Relaxed structures from a DFT study of Au on Ga's site at the perfect screw dislocation in GaAs (F-43m)

They can include metastable forms and reference structures, such as a clean host or a free molecule. Learned potentials proposed many of the starting structures, and made any amorphous part.

The defect in the dipole's cell (As288AuGa287, charge +2, net moment 0.8 μB), relaxed in r2SCAN:
576
Lattice="21.2493 -19.6576 2.0034 20.655 19.6576 -2.0062 0 0 16.0337" pbc="T T T"
Ga 30.108 10.246 -0.987
As 27.775 9.485 -0.77
Ga 13.838 6.885 -0.67
As 13.842 9.34 -0.741
As 25.469 6.191 -0.567
Ga 16.154 10.177 -0.595
Ga 23.123 10.262 -0.575
As 16.149 12.634 -0.56
Ga 25.428 13.561 -0.603
As 18.512 6.124 -0.502
Ga 20.82 6.966 -0.488
As 20.81 9.421 -0.532
As 23.113 12.719 -0.513
Ga 18.459 13.474 -0.476
Ga 18.541 3.672 -0.353
As 18.433 15.929 -0.328
Ga 20.734 16.782 -0.302
Ga 16.428 0.381 -0.037
Ga 23.251 0.444 -0.036
Ga 40.722 0.401 0.024
As 20.658 19.232 -0.034
Ga 5.788 0.481 0.108
As 25.715 -3.653 0.415
Ga 14.122 -2.951 0.385
As 5.689 2.92 0.385
Ga 36.007 3.627 0.401
Ga 28.049 -2.862 0.526
As 33.689 2.77 0.548
Ga 8.005 3.691 0.623
As 11.853 -3.877 0.692
As 8.01 6.156 0.74
Ga 11.812 -6.291 0.767
As 30.4 -6.961 0.854
Ga 31.3 6.969 0.882
As 10.335 9.392 0.993
As 31.294 9.423 0.964
As 9.46 -6.959 1.11
Ga 10.33 6.931 1.071
Ga 32.699 -6.138 1.204
As 28.952 6.256 1.179
Ga 12.663 10.172 1.213
As 32.662 -3.638 1.304
As 12.728 2.783 1.335
Ga 28.932 3.829 1.277
Ga 26.613 10.289 1.281
As 15.018 6.089 1.378
Ga 24.301 7.001 1.447
As 17.323 9.378 1.425
As 24.296 9.457 1.414
As 26.614 12.748 1.354
Ga 14.974 13.452 1.428
Ga 7.041 -2.766 1.52
Ga 15.031 3.631 1.526
As 21.991 6.158 1.525
Ga 17.331 6.922 1.478
Ga 19.635 10.216 1.472
As 19.623 12.672 1.522
Ga 21.932 13.514 1.515
As 4.739 -3.636 1.578
Ga 35.005 -2.917 1.583
As 26.665 2.918 1.593
As 10.713 -0.566 1.661
As 19.715 2.852 1.687
Ga 22.015 3.703 1.673
As 21.897 15.967 1.674
As 34.837 -0.472 1.917
Ga 12.946 0.369 1.923
As 17.506 -0.451 2.031
As 24.402 -0.393 2.014
Ga 2.281 0.437 1.998
Ga 19.797 0.405 1.983
Ga 37.186 0.377 2.007
Ga 26.693 0.477 1.997
As 6.959 -0.332 2.092
As 20.008 -16.807 2.287
Ga 22.312 -15.956 2.304
As 22.204 -3.689 2.303
Ga 17.571 -2.902 2.283
As 22.285 -13.503 2.445
As 19.924 -6.984 2.449
As 15.27 -3.747 2.406
Ga 24.508 -2.846 2.356
As 37.162 2.818 2.372
Ga 4.535 3.726 2.406
Ga 17.637 -12.736 2.483
Ga 24.596 -12.671 2.521
As 17.625 -10.278 2.541
Ga 19.938 -9.443 2.495
Ga 15.281 -6.2 2.54
Ga 22.234 -6.148 2.458
As 15.32 -13.569 2.574
As 24.591 -10.213 2.556
As 26.904 -6.923 2.627
Ga 10.611 -2.911 2.611
Ga 12.971 -9.467 2.75
Ga 26.905 -9.379 2.691
As 29.249 -3.663 2.67
As 9.178 3.011 2.725
Ga 32.561 3.704 2.689
As 12.97 -7.019 2.768
Ga 29.238 -6.136 2.809
As 32.512 6.152 2.812
Ga 30.113 10.253 3.025
Ga 9.076 0.606 3.069
As 11.524 6.103 3.142
As 33.912 -7.029 3.198
Ga 8.288 -6.095 3.18
As 30.236 3.115 3.166
Ga 11.526 3.636 3.236
Ga 13.84 6.914 3.339
Ga 27.787 7.01 3.252
As 13.831 9.376 3.267
As 27.785 9.466 3.251
As 8.313 -3.626 3.357
Ga 31.528 -2.913 3.395
As 25.472 6.19 3.442
Ga 16.149 10.189 3.411
Ga 23.118 10.254 3.434
As 16.14 12.647 3.444
Ga 25.423 13.552 3.398
As 18.503 6.113 3.505
Ga 20.813 6.957 3.519
As 20.806 9.414 3.474
As 23.11 12.71 3.492
Ga 18.452 13.483 3.531
As 36.207 -3.748 3.563
Ga 3.542 -2.833 3.639
As 16.219 2.81 3.589
Ga 25.486 3.737 3.594
Ga 38.512 -2.904 3.69
Au 29.703 0.828 3.67
As 23.187 2.887 3.695
Ga 18.528 3.657 3.655
As 18.422 15.939 3.678
Ga 20.724 16.79 3.709
As 38.442 -0.452 3.939
As 27.736 -0.546 4.047
As 3.387 -0.394 3.985
As 20.967 -0.424 4.005
Ga 16.265 0.372 3.976
Ga 23.245 0.438 3.984
Ga 40.739 0.401 3.993
As 20.635 19.239 3.984
As 13.938 -0.481 4.073
Ga 5.654 0.438 4.07
Ga 33.819 0.388 4.071
As 23.481 -16.773 4.285
Ga 18.824 -16.001 4.319
As 18.739 -3.723 4.301
Ga 21.037 -2.874 4.278
Ga 18.765 -6.176 4.448
As 25.641 -3.714 4.429
Ga 14.078 -2.925 4.392
As 5.711 2.905 4.395
Ga 35.991 3.64 4.442
As 18.798 -13.546 4.47
As 25.762 -13.479 4.533
Ga 21.11 -12.708 4.457
As 21.096 -10.253 4.503
Ga 23.408 -9.427 4.544
As 16.457 -7.01 4.53
As 23.386 -6.974 4.49
As 31.591 -0.584 4.464
Ga 14.175 -12.726 4.626
Ga 16.469 -9.461 4.562
Ga 25.695 -6.16 4.591
Ga 27.95 -2.94 4.552
As 33.678 2.802 4.619
Ga 28.076 -12.664 4.707
As 14.159 -10.284 4.704
As 28.075 -10.212 4.718
As 11.743 -3.659 4.678
Ga 7.999 3.828 4.684
Ga 11.759 -6.143 4.769
As 7.989 6.249 4.764
As 30.41 -6.988 4.874
Ga 31.287 6.946 4.888
Ga 30.403 -9.443 4.95
As 10.34 9.401 5.006
As 31.289 9.406 4.971
As 9.45 -6.942 5.127
Ga 10.335 6.944 5.079
Ga 32.76 -6.309 5.203
As 28.962 6.17 5.218
As 32.805 -3.887 5.289
Ga 28.984 3.701 5.29
Ga 12.666 10.171 5.255
Ga 26.602 10.29 5.281
As 12.722 2.732 5.373
As 15.012 6.071 5.381
As 17.32 9.375 5.427
As 24.291 9.451 5.421
As 26.598 12.743 5.363
Ga 14.98 13.442 5.449
Ga 7.059 -2.809 5.494
Ga 15.028 3.607 5.541
As 21.987 6.156 5.531
Ga 17.325 6.915 5.485
Ga 24.296 6.995 5.454
Ga 19.634 10.216 5.477
As 19.625 12.675 5.524
Ga 21.937 13.519 5.519
As 4.744 -3.653 5.577
Ga 35.072 -2.951 5.59
As 26.664 2.894 5.584
Ga 9.041 0.553 5.674
As 19.71 2.851 5.692
Ga 22.011 3.702 5.677
As 21.908 15.976 5.674
As 35.117 -0.498 5.92
Ga 26.651 0.446 5.95
As 17.502 -0.46 5.978
As 6.831 -0.39 6.022
As 24.368 -0.401 6.039
Ga 2.276 0.438 6.041
Ga 19.783 0.402 5.958
Ga 37.367 0.383 6.004
Ga 12.851 0.328 6.137
As 20.005 -16.81 6.288
Ga 22.308 -15.964 6.306
As 22.192 -3.695 6.324
Ga 17.559 -2.908 6.278
As 15.261 -3.758 6.387
Ga 24.491 -2.846 6.375
As 37.197 2.815 6.376
Ga 4.532 3.724 6.388
As 22.285 -13.51 6.452
Ga 17.633 -12.733 6.5
Ga 24.597 -12.675 6.531
Ga 19.935 -9.444 6.51
As 19.92 -6.987 6.465
Ga 15.277 -6.211 6.536
Ga 22.228 -6.152 6.474
As 15.319 -13.562 6.6
As 17.623 -10.277 6.556
As 24.584 -10.221 6.564
As 26.892 -6.956 6.63
Ga 12.963 -9.475 6.726
Ga 26.904 -9.41 6.697
As 12.958 -7.022 6.716
As 29.222 -3.71 6.651
As 9.172 2.865 6.657
Ga 29.216 -6.162 6.817
Ga 10.609 -3.013 6.824
Ga 32.43 3.647 6.759
As 32.461 6.109 6.833
As 31.675 -0.65 7.001
Ga 30.105 10.24 7.03
As 10.697 -0.589 7.085
As 11.509 6.094 7.146
Ga 8.266 -6.104 7.199
Ga 31.569 -3.072 7.201
Ga 11.481 3.633 7.211
Ga 27.768 7.028 7.228
As 27.774 9.473 7.246
As 33.915 -7.033 7.269
As 30.125 2.856 7.291
Ga 13.84 6.882 7.346
As 13.843 9.336 7.275
As 8.27 -3.648 7.396
As 25.467 6.177 7.444
Ga 16.154 10.175 7.421
Ga 23.12 10.263 7.44
Ga 25.425 13.563 7.409
As 18.51 6.124 7.513
Ga 20.818 6.966 7.526
As 20.807 9.422 7.483
As 16.151 12.632 7.455
As 23.111 12.721 7.502
Ga 18.46 13.474 7.54
As 36.218 -3.76 7.599
Ga 3.557 -2.824 7.64
As 16.242 2.816 7.606
Ga 25.491 3.719 7.588
Ga 38.517 -2.909 7.713
As 23.18 2.886 7.699
Ga 18.538 3.671 7.663
As 18.437 15.93 7.688
Ga 20.737 16.784 7.715
Ga 33.823 0.322 7.874
As 38.453 -0.46 8
As 3.483 -0.38 7.998
As 20.911 -0.423 8.017
As 27.777 -0.408 8.008
Ga 16.429 0.381 7.979
Ga 23.193 0.437 7.988
Ga 40.735 0.403 8.028
As 20.66 19.233 7.979
As 14.188 -0.504 8.06
Ga 5.788 0.481 8.124
As 23.475 -16.77 8.295
Ga 18.842 -15.988 8.329
As 18.714 -3.723 8.31
Ga 21.012 -2.874 8.286
Ga 29.985 0.552 8.306
As 25.691 -3.67 8.429
Ga 14.121 -2.953 8.403
As 5.689 2.92 8.401
Ga 35.985 3.614 8.432
As 18.811 -13.537 8.478
As 25.765 -13.479 8.544
Ga 21.121 -12.699 8.464
As 21.107 -10.245 8.512
As 16.436 -7.014 8.541
As 23.406 -6.955 8.498
Ga 18.746 -6.179 8.457
Ga 28.001 -2.827 8.527
Ga 14.133 -12.743 8.641
Ga 16.446 -9.471 8.573
Ga 23.419 -9.411 8.554
Ga 25.719 -6.126 8.591
As 33.676 2.737 8.593
Ga 8.006 3.689 8.64
As 14.124 -10.281 8.714
As 28.077 -10.196 8.745
As 11.852 -3.879 8.709
Ga 28.073 -12.644 8.752
Ga 11.811 -6.293 8.785
As 8.011 6.154 8.758
As 30.408 -6.973 8.882
Ga 31.285 6.967 8.898
Ga 30.411 -9.435 8.966
As 10.338 9.386 9.014
As 31.291 9.421 8.984
As 9.458 -6.963 9.127
Ga 10.332 6.926 9.091
Ga 32.722 -6.188 9.229
As 28.941 6.257 9.204
Ga 12.669 10.156 9.238
As 32.719 -3.71 9.322
Ga 28.955 3.833 9.262
Ga 26.608 10.296 9.287
As 12.729 2.782 9.353
As 15.018 6.089 9.396
As 17.322 9.378 9.443
As 24.294 9.457 9.426
As 26.612 12.754 9.366
Ga 14.983 13.44 9.45
Ga 7.039 -2.765 9.536
Ga 15.031 3.631 9.544
As 21.988 6.159 9.539
Ga 17.331 6.921 9.495
Ga 24.298 7 9.452
Ga 19.634 10.217 9.489
As 19.621 12.673 9.54
Ga 21.931 13.515 9.532
As 4.736 -3.635 9.593
Ga 35.044 -2.939 9.6
As 26.669 2.907 9.591
As 10.713 -0.566 9.678
As 19.711 2.852 9.704
Ga 22.011 3.704 9.683
As 21.895 15.969 9.693
As 34.935 -0.489 9.907
Ga 12.947 0.369 9.94
As 24.348 -0.397 10.026
Ga 2.282 0.438 10.014
Ga 19.783 0.406 10.01
Ga 26.616 0.442 9.953
Ga 37.25 0.377 10.01
As 17.496 -0.453 10.055
As 6.956 -0.332 10.109
As 20.013 -16.806 10.3
Ga 22.315 -15.953 10.319
As 22.193 -3.694 10.32
Ga 17.567 -2.904 10.304
As 15.267 -3.75 10.425
Ga 24.491 -2.84 10.364
As 37.184 2.817 10.382
Ga 4.537 3.728 10.422
As 22.287 -13.5 10.462
Ga 17.629 -12.741 10.503
Ga 24.598 -12.666 10.538
Ga 19.933 -9.446 10.514
As 19.921 -6.988 10.467
Ga 22.229 -6.149 10.476
As 15.312 -13.581 10.595
As 17.62 -10.283 10.559
As 24.594 -10.207 10.573
As 26.91 -6.914 10.638
Ga 15.278 -6.203 10.558
Ga 10.611 -2.91 10.628
Ga 26.907 -9.371 10.709
As 29.266 -3.64 10.652
As 9.178 3.01 10.743
Ga 32.485 3.658 10.715
Ga 12.967 -9.471 10.768
As 12.968 -7.023 10.786
Ga 29.239 -6.114 10.82
As 32.482 6.119 10.826
Ga 30.034 0.621 10.891
Ga 30.111 10.262 11.038
Ga 9.075 0.606 11.085
As 33.924 -7.052 11.229
Ga 8.287 -6.093 11.194
As 30.136 3.028 11.224
As 11.525 6.101 11.161
Ga 27.769 7.044 11.246
Ga 11.526 3.635 11.254
As 13.833 9.372 11.294
As 27.778 9.491 11.261
As 8.312 -3.624 11.373
Ga 31.575 -2.954 11.36
Ga 13.842 6.911 11.361
Ga 16.151 10.186 11.432
Ga 23.119 10.254 11.448
Ga 25.422 13.554 11.413
As 18.504 6.114 11.523
As 25.466 6.197 11.452
Ga 20.814 6.959 11.535
As 20.806 9.414 11.491
As 16.142 12.643 11.47
As 23.11 12.71 11.508
As 36.223 -3.761 11.589
As 16.22 2.811 11.609
Ga 25.481 3.743 11.566
Ga 18.452 13.482 11.553
Ga 38.523 -2.908 11.712
Ga 3.54 -2.832 11.657
As 23.184 2.893 11.708
Ga 18.53 3.658 11.673
As 18.42 15.938 11.706
Ga 20.722 16.79 11.731
As 27.938 -0.327 11.939
As 38.463 -0.455 11.962
As 3.383 -0.393 12.004
As 20.965 -0.421 12.033
Ga 16.263 0.373 11.998
Ga 23.239 0.446 12.002
Ga 33.957 0.377 12.033
Ga 40.755 0.403 12.015
As 20.632 19.239 12.012
As 13.937 -0.48 12.093
Ga 5.651 0.439 12.088
As 31.728 -0.581 12.216
As 23.484 -16.771 12.301
Ga 18.838 -15.994 12.333
As 18.74 -3.724 12.321
Ga 21.039 -2.872 12.298
As 25.694 -3.642 12.425
Ga 14.077 -2.924 12.411
As 5.71 2.906 12.411
Ga 36.017 3.649 12.445
As 18.807 -13.539 12.485
As 25.764 -13.476 12.549
Ga 21.119 -12.696 12.474
As 21.108 -10.239 12.519
As 16.454 -7.016 12.547
As 23.412 -6.942 12.503
Ga 18.763 -6.179 12.466
Ga 27.992 -2.771 12.483
Ga 14.154 -12.751 12.642
Ga 16.461 -9.471 12.579
Ga 23.422 -9.402 12.56
Ga 25.727 -6.106 12.597
As 33.713 2.793 12.595
Ga 28.077 -12.661 12.723
As 14.149 -10.302 12.721
As 28.077 -10.208 12.734
As 11.743 -3.657 12.695
Ga 7.999 3.829 12.7
Ga 11.759 -6.14 12.785
As 7.989 6.25 12.78
As 30.411 -6.98 12.883
Ga 31.294 6.966 12.89
Ga 30.403 -9.437 12.964
As 10.339 9.405 13.02
As 31.291 9.421 12.984
As 9.45 -6.936 13.143
Ga 10.335 6.946 13.095
Ga 32.762 -6.312 13.223
Ga 28.922 3.802 13.249
As 28.954 6.238 13.211
As 32.803 -3.891 13.298
Ga 12.663 10.179 13.278
Ga 26.6 10.299 13.298
As 12.722 2.733 13.391
As 15.014 6.071 13.402
As 17.323 9.374 13.448
As 24.291 9.453 13.438
As 26.598 12.749 13.38
Ga 7.059 -2.808 13.511
As 21.987 6.159 13.548
Ga 17.327 6.915 13.504
Ga 24.296 6.997 13.468
Ga 19.636 10.215 13.496
As 19.627 12.673 13.544
Ga 14.975 13.445 13.472
Ga 21.939 13.518 13.537
As 4.744 -3.651 13.594
Ga 35.074 -2.963 13.607
As 26.646 2.944 13.595
Ga 15.029 3.607 13.561
Ga 9.039 0.554 13.691
As 19.714 2.853 13.71
Ga 22.014 3.707 13.691
As 21.909 15.975 13.694
As 35.146 -0.505 13.939
Ga 26.719 0.503 13.887
As 17.507 -0.457 14
As 6.83 -0.388 14.039
As 24.438 -0.382 14.029
Ga 19.789 0.404 13.984
Ga 37.392 0.381 14.031
Ga 2.274 0.437 14.063
Ga 12.849 0.329 14.155
As 20.015 -16.807 14.303
Ga 22.316 -15.96 14.322
As 22.219 -3.678 14.337
Ga 17.563 -2.905 14.296
As 15.264 -3.755 14.405
Ga 24.525 -2.83 14.381
As 37.211 2.817 14.384
Ga 4.532 3.725 14.405
As 22.291 -13.504 14.468
Ga 17.642 -12.725 14.513
Ga 24.601 -12.667 14.547
Ga 19.943 -9.434 14.525
As 19.933 -6.976 14.48
Ga 22.244 -6.137 14.487
As 15.327 -13.556 14.612
As 17.63 -10.269 14.572
As 24.59 -10.211 14.579
As 26.898 -6.936 14.64
Ga 15.279 -6.208 14.552
As 29.21 -3.673 14.621
Ga 12.966 -9.468 14.739
Ga 26.908 -9.396 14.71
As 12.961 -7.016 14.732
As 9.171 2.866 14.674
Ga 32.519 3.677 14.7
Ga 29.219 -6.137 14.816
Ga 10.609 -3.011 14.841
As 31.706 -0.612 14.752
As 32.472 6.132 14.834
As 10.695 -0.588 15.103
Ga 8.266 -6.101 15.216
Ga 31.533 -3.041 15.17
As 30.137 3.048 15.227
Ga 11.48 3.635 15.228
As 11.509 6.096 15.162
Ga 27.768 7.044 15.248
As 33.907 -7.022 15.295
As 8.27 -3.645 15.413
Ga 29.81 0.696 15.418
As 36.201 -3.757 15.629
As 16.244 2.816 15.623
Ga 25.484 3.737 15.615
Ga 38.503 -2.908 15.737
Ga 3.558 -2.825 15.659
As 23.184 2.891 15.718
Ga 33.829 0.369 15.858
As 38.436 -0.46 16.043
As 3.484 -0.382 16.017
As 20.953 -0.415 16.03
As 27.804 -0.408 16.045
As 14.188 -0.502 16.077
As 23.475 -16.769 16.314
Ga 18.853 -15.983 16.342
As 18.728 -3.715 16.324
Ga 21.03 -2.867 16.3
As 18.817 -13.532 16.492
Ga 21.126 -12.694 16.479
As 21.114 -10.238 16.527
As 23.417 -6.945 16.514
Ga 18.755 -6.172 16.472
As 25.766 -13.477 16.56
Ga 16.454 -9.463 16.588
Ga 23.426 -9.404 16.57
As 16.443 -7.006 16.556
Ga 25.733 -6.117 16.609
Ga 14.148 -12.728 16.652
As 14.131 -10.269 16.727
Ga 28.073 -12.641 16.767
As 28.076 -10.191 16.758
Ga 30.409 -9.427 16.976
